Computed values

Calculations on Co substituting for Ru at the Σ3 (111)[1-10] symmetric tilt grain boundary in CsCl-type RuAl (solute coverage of 1.62 nm⁻²) with DFT (r2SCAN) yield a shortest cobalt-ruthenium distance of 2.31 Å, a shortest cobalt-aluminum distance of 2.51 Å, a cobalt solute charge by Bader partitioning of -1.29 e and a GB expansion along the plane normal, referenced to the clean GB of -0.04 Å.